{"formula": "a-InGaZnO4 (low density, 5.24 g/cc)", "case": "In atom (neighbours O at 2.03, 2.12, 2.17 and 2.32 Å; nearest metal Zn at 2.96 Å; 1.89 Å from the defect) with the most spin in its sphere at an O vacancy (charge +1; the missing O was bonded to 1 In and 3 Zn; nearest metals In at 1.9 Å, Zn at 2.3 Å, Zn at 2.3 Å, Zn at 2.5 Å and Ga at 3.8 Å)", "xc": "LAK on r2SCAN geometries", "remark": "a learned potential made the glass; this form is never the stable one in HSE06", "s-projected atomic spin population (PAW sphere) [electrons]": 0.105, "atomic p spin population (PAW sphere) [electrons]": 0.071, "d spin density integrated over the atom's PAW sphere [electrons]": 0.001}